According to SCAN+rVV10, the (010) facet of monoclinic H2Rb2Te (C2/c) (5.9 Å thick layer) has an ionization potential of 3.40 eV.

According to rVV10, a sheet of InRhF6 (C2/m) (3 layers) has an electron effective mass of 1.95 m_0.